DFT results

gaseous bis(dimethylamino)dimethylsilane (SiMe2(NMe2)2), C atom (bonded to 3 H and Si; one of 2 alike), single molecule in vacuum by r²SCAN ΔSCF on r²SCAN+rVV10 geometries -> C 1s binding energy (referenced to the vacuum level, calibrated to one measured line) 289.58 eV, C 1s XPS peak shift in binding energy, referenced to C with 4 bonded H neighbours in CH$_4$ vapour -1.26 eV, C 1s binding-energy shift excluding final-state relaxation, relative to C coordinated to 4 H in gaseous CH$_4$ -0.29 eV, electronic relaxation part of the carbon 1s XPS shift, referenced to C attached to 4 H in CH$_4$ vapour -0.97 eV
gaseous MnCl(CO)5, name: pentacarbonylchloromanganese by ωB97M-V//ωB97X-D3(BJ) (remark: not checked against measurements) -> adiabatic electron affinity (AEA) 1.19 eV, VDE (anion) 2.14 eV